Calculated properties

Crystal, Space group, Case, Functional, Result
CsCaClBr2, Cmcm, -, DFT (r2SCAN), heat of formation -2.43 eV atom⁻¹
σ-Ta₂Al, -, +2.4% biaxial strain parallel to (001), SevenNet-0 (machine-learned potential), elastic strain energy 14.84 meV per atom; mean in-plane stress σ∥ (positive = tensile) 5.767 GPa